gaseous CHF2CH2⁻, singlet, in loosely held pieces, anion of: 2,2-difluoroethyl radical
functional: ωB97X-D3(BJ)
ZPE: 1.199 eV
ω_min (harmonic): 104 1/cm
highest harmonic vibrational frequency: 3258 1/cm

clean Ru(0001), F atom (bonded to C; one of 3 alike) of intact adsorbed CF3, coverage = 0.99/nm2
functional: r2SCAN ΔSCF on r2SCAN+rVV10 geometries
remark: not checked against measurements
ΔBE(F 1s) vs. F bonded to H in HF(g) (adsorbate-free surface work function Φ added): -3.41 eV
initial-state contribution to the fluorine 1s chemical shift from fluorine bonded to hydrogen in HF vapour, corrected by adding the adsorbate-free substrate's work function: 1.38 eV
core-hole screening part of the F 1s CLS relative to F bonded to H in an isolated HF molecule, with the pre-adsorption surface work function added to the binding energy: -4.79 eV

silanol-terminated SiO2(101) in the α-cristobalite structure, α_OH = 4.9 OH/nm² (single silanols only), reaction O-MoCl4* + Si2H6 → O-MoHCl3* + SiH2(SiH3)Cl (ligand swap with a co-reactant; following O-H* + MoCl5 → O-MoCl4* + HCl; the grafted Mo is bonded to one O of the surface), slab model with a 1.63 nm² lateral cell
functional: HSE06-D3(BJ)//r2SCAN+rVV10 with a ωB97M-V cluster correction
remark: not checked against measurements
adsorption energy before reaction, E(adsorbed) − E(separated): -0.39 eV
reaction energy from separated reactants to separated products: -0.12 eV
ΔE_rxn from the separated reactants to the adsorbed products, prior to desorption: -0.79 eV
desorption energy E_des (gaseous product): 0.67 eV

the gas-phase dissociative ionization e⁻ + AlMe3(OH2) → AlMe2(OH2) + CH3⁺ + 2 e⁻
functional: B2GP-PLYP-D3(BJ)//ωB97X-D3(BJ)
remark: not checked against measurements
0 K thermochemical limit for the reaction: 13.37 eV

gaseous SrI2, name: strontium diiodide
functional: PBE0-D3(BJ)//ωB97X-D3(BJ)
remark: not checked against measurements
vertical IE: 8.57 eV
adiabatic IE with rearrangement upon ionization: 8.04 eV
electron affinity (adiabatic): 1.32 eV

gaseous SF3Cl, name: chlorotrifluorosulfur
functional: B2GP-PLYP-D3(BJ)//ωB97X-D3(BJ)
electron affinity (adiabatic): 2.38 eV

rutile TiO2, Fe dopant on a Ti site, charge +2, spin 2, about Cs symmetry, nucleus: O with 1 Fe at 1.76 Å and 2 Ti at 2.08 to 2.18 Å, 1.76 Å from the atom with the most spin, mean of 2 alike
functional: HSE06
oxygen-17 hyperfine interaction tensor eigenvalue closest to zero: -3.76 MHz
intermediate-magnitude principal value of the ¹⁷O hyperfine tensor: 9.48 MHz
largest-magnitude principal value of the ¹⁷O hyperfine tensor: -30.1 MHz
core contribution to the ¹⁷O Fermi contact term: 8.94 MHz

gaseous tetrakis(ethylmethylamido)titanium (Ti(NEtMe)4), C atom (bonded to 3 H and N; one of 4 alike), molecule in isolation
functional: PBEsol ΔSCF on r2SCAN+rVV10 geometries
carbon 1s ionisation energy referred to the vacuum level and calibrated against one measured line: 290.61 eV
C 1s BE shift from C with 4 bonded H neighbors in CH4 vapor: -0.23 eV

bare Co(0001), Mo(C6H6)2 adsorbed, 0.84 nm² cell, gas at 10 Pa
functional: transition-state theory on r2SCAN+rVV10
remark: a structure isn't fully relaxed; crowded by its periodic images; the adsorbed molecule has a nearly broken bond
log10 of the equilibrium site occupancy (fraction of sites) by the intact molecule at 250 °C, neglecting reactions: 0.0

gas-phase conversion of MoOCl4 to MoO(CH3O)Cl3 via protonolysis by CH3OH with release of HCl
functional: ωB97X-D3(BJ)
ΔS_r(T = 298 K, P = 1 bar): -14.1 J/(mol K)
ΔZPVE from reactants to products: -8.9 kJ/mol

CO2 adsorbed on H-terminated Si(111), with one H on each top Si atom, intact molecule, surface coverage 0.87 nm^-2
functional: r2SCAN+rVV10
net QTAIM charge of the adsorbate: -0.02 e
vacuum level shift upon adsorption: 0.00 eV

AuCu3-type YIn3, structure optimized with r2SCAN
functional: LAK
G/A (ballistic) across (001): 0.645 ×10¹⁵ S/m²
G/A (ballistic) across (110): 0.644 ×10¹⁵ S/m²
G/A (ballistic) across (111): 0.631 ×10¹⁵ S/m²

AbC AcB-stacked antiparallel bilayer ZrSe2, in-plane lattice strained -2% along both axes, site letters run upward, cations lowercase and anions uppercase
functional: r2SCAN+rVV10
remark: not checked against measurements
energy of the valence band top at the Gamma point measured from the vacuum level above: -5.717 eV
layer-resolved VBM weight (layer 1, numbered bottom to top): 82 %
layer-resolved VBM weight (layer 2, numbered bottom to top): 18 %
E_CBM at M w.r.t. the vacuum above the top surface: -5.231 eV
contribution of layer 1 from the bottom to the conduction band minimum: 1 %
contribution of layer 2 from the bottom to the conduction band minimum: 99 %

a-InGaZnO4 at a low density of 5.24 g/cm³, O atom (bonded to 1 In and 2 Ga; 2.55 Å from the defect) at an O vacancy holding one H (charge -1; as H on metal; the missing O was bonded to 1 In, 1 Ga and 1 Zn; nearest metals Zn at 1.5 Å, Ga at 1.9 Å, In at 2.2 Å, Zn at 2.7 Å and In at 3.1 Å)
functional: LAK on r2SCAN geometries
remark: such values missed their lab check; a learned potential made the glass; metals trap two of the electrons, and in HSE06 such forms are almost never as stable as charge +1
C_Q (e²qQ/h) of ¹⁷O: 5.19 MHz

electron-attachment-induced cleavage of vapor-phase GeF2Br2 into neutral GeF2Br and the atomic bromine anion
functional: B2GP-PLYP-D3(BJ)//ωB97X-D3(BJ)
remark: not checked against measurements
0 K thermochemical limit for the reaction: 0.04 eV

gaseous BHFCl, name: chlorofluoroborane
functional: r2SCAN-D4//ωB97X-D3(BJ)
adiabatic IE: 11.64 eV

clean Mo(110), Cl atom (bonded to 3 Mo of the surface; one of 4 alike) of reacted SnCl4 (split into Sn (on Mo) and 4 × Cl (on Mo)), coverage = 0.89/nm2
functional: r2SCAN on r2SCAN+rVV10 geometries
remark: other products may be lower
ground-state Bader charge of Cl: -0.64 e
QTAIM charge of Cl in the presence of the core hole, including the hole's charge: -0.12 e
extra electrons in the adsorbate's Bader volumes with the core hole relative to the ground state (overestimate of charge transfer): 0.60
full span of initial-state Cl 2p3/2 XPS shifts within the set of like atoms (highest − lowest): 0.22 eV

vacancy-compensated Ni-doped Pca2₁ ZrO2, Ni on 6.25% of cation sites and vacancies on 3.12% of O sites, fully relaxed, single Zr30Ni2O62 SQS
functional: r²SCAN
remark: not checked against measurements
B_VRH: 192 GPa
shear modulus (Voigt–Reuss–Hill average): 87 GPa

wurtzite-type ZnO with magnesium substituted on 33.3% of the cation sites, zero external stress, random alloy modelled by one Zn32Mg16O48 SQS, no domain walls
functional: r²SCAN
remark: the same calculation in r2SCAN+rVV10 missed its lab check
d33: 13.9 pm/V
d31: -6.4 pm/V
d15: -10.6 pm/V
effective piezoelectric coefficient d33,f of a clamped film along c: 7.04 pm/V

gas-phase ion-pair formation e⁻ + Rh(EtCp)(CO)2 → Rh(EtCp)(CO)⁻ + CO⁺ + e⁻
functional: r2SCAN-D4//ωB97X-D3(BJ)
remark: not checked against measurements
0 K thermochemical limit for the reaction: 14.82 eV

gas-phase bond fission of WO2F2 yielding WOF2 + O
functional: r2SCAN-D4//ωB97X-D3(BJ)
remark: not checked against measurements
bond strength (BDE, 0 K): 7.44 eV

aqueous-phase ligand exchange between [Zr(OH)4(H2O)2] and NH3 yielding [Zr(NH3)(OH)4(H2O)] + H2O
functional: LC-ωPBE-D3(BJ)/SMD//B3LYP-D4 with no outer waters
remark: not checked against measurements, and ωB97M-V/SMD's mean absolute error on binding constants is 8.1 log units
log K at 25 °C: 3.2

a shorted capacitor of wurtzite GaN (0001) between N-ended TaN(111) electrodes, 8 cation planes thick, rock-salt TaN strained to fit the film, abrupt single-domain model
functional: PBEsol on r2SCAN+rVV10 geometries
remark: the same calculation in r2SCAN+rVV10 missed its lab check; an electrode reconstructed; includes any change in the interface's bonding
change in electron Schottky barrier height on polarization reversal (P away from minus toward the electrode): 0.28 eV

amorphous In-Ga-Zn-O (In:Ga:Zn = 2:1:1), O atom (neighbours Zn at 1.96 Å (which has 4 O), In at 2.19 Å (5 O), In at 2.20 Å (6 O), In at 2.23 Å (6 O); 2.37 Å from the defect) at interstitial H (charge 0; as H on metal; nearest metals Zn at 1.7 Å, In at 2.5 Å, Ga at 2.6 Å, In at 2.7 Å and In at 2.7 Å)
functional: r²SCAN
remark: a learned potential made the glass; this form is never the stable one in HSE06
¹⁷O isotropic hfcc: -35.0 MHz
oxygen-17 principal hyperfine parameter A of smallest magnitude: -5.0 MHz
intermediate-magnitude principal value of the ¹⁷O hyperfine tensor: -5.0 MHz
¹⁷O hyperfine principal value (largest in magnitude): -94.0 MHz

I atom transfer from adsorbed Al(C2H5)2I to the Al-terminated Al3Ti(110) surface, leaving Al(C2H5)2*
functional: rev-vdW-DF2
remark: this method missed its lab check
forward activation barrier from the adsorbed reactant: 0.03 eV
transition-state level on the energy profile, with the gas-phase reactant as zero: -1.36 eV

otherwise H-covered Ge(001)-2×1, reaction GeH3* → GeH* + H2(g) (elimination from an adsorbed fragment; the group's H leaves with one of its own H atoms) at the two atoms of one dimer (Ge-GeH3 and Ge-H), 2.56 nm² cell
functional: rev-vdW-DF2//r2SCAN+rVV10
remark: not checked against measurements; the surface rearranged as it relaxed
net reaction energy to the desorbed, separated products: 1.04 eV
reaction energy, final state = products on the surface before desorption: 1.11 eV
desorption energy E_des (gaseous product): -0.07 eV

CHC on Si-terminated CoSi2(111)
functional: r2SCAN+rVV10//rev-vdW-DF2
remark: the same calculation in rev-vdW-DF2 missed its lab check
formation energy referenced to gas-phase CH4 and H2: 3.45 eV

gas-phase protolysis Co(tmeda)Cl2 + HCOOH → Co(tmeda)(HCOO)Cl + HCl, tmeda: tetramethylethylenediamine
functional: ωB97X-D3(BJ)
length of the newly formed Co–O bond in the first product: 1.95 Å
Mayer bond order of the new Co-O bond in the first product: 0.65
partial atomic charge (Hirshfeld) on Co in product 1: 0.33 e
length of the new hydrogen–chlorine bond in the second reaction product: 1.28 Å
MBO of the newly formed H–Cl bond in product 2: 0.99

scission of surface-bound Al(CH3)3 into surface-bound Al(CH3)2 and CH3 on the Al termination of θ-CuAl2(001)
functional: harmonic transition-state theory on RPBE//rev-vdW-DF2
log₁₀ of the forward rate constant k_f (s⁻¹) at 200 °C: 8.4
log₁₀ of the forward rate constant k_f (s⁻¹) at 300 °C: 8.9
log₁₀ of the forward rate constant k_f (s⁻¹) at 400 °C: 9.3
log10 of the reverse reaction rate per site in s⁻¹ at unit coverages and 300 °C: 8.3
log10 of the probability of reaction per surface impingement from the gas at 300 °C: -7.0

the gas-phase ion-pair formation e⁻ + TaHCl3 → TaHCl2⁺ + Cl⁻ + e⁻
functional: B2GP-PLYP-D3(BJ)//ωB97X-D3(BJ)
remark: not checked against measurements
0 K thermochemical limit for the reaction: 8.88 eV

rhombohedral CaSi2 (space group R-3m, rhombohedral), Ca vacancy
functional: PBEsol + defect scattering theory
remark: not checked against measurements
orientationally averaged specific residual resistivity (dilute limit): 31.1 μΩ cm per at.%

wurtzite GaN (space group P63mc), interstitial F, charge -1
functional: PBEsol
on-site IFC of F (softest axis): 11.3 eV/Å²
on-site force constant of F along the intermediate principal axis: 15.0 eV/Å²
F self-force constant along the stiffest principal axis: 15.0 eV/Å²